DFT results

formula & space group & system & method & mean outward shift of the defect site's first shell of neighbours [Å] & largest shift of a host atom [Å] \\
\hline
thiospinel ZnCo₂S₄ & - & neutral S vacancy, 28-atom simulation cell & DFT (PBEsol) & 0.057 & 0.177 \\
TiSeTe & P3̄m1 & neutral Se antisite on the Te site, biaxially strained by +1% in the (0001) plane (ordered-cell indices), supercell of 24 atoms & PBE+D3(BJ) & -0.064 & 0.064 \\
W₂AuAl₅ & P4/mmm & neutral Au vacancy, 32-atom simulation cell & DFT (PBE) & -0.075 & 0.129 \\
W₂As₃ & C2/m & neutral W vacancy (8-fold site), 30-atom simulation cell & DFT (PBEsol) & -0.088 & 0.171 \\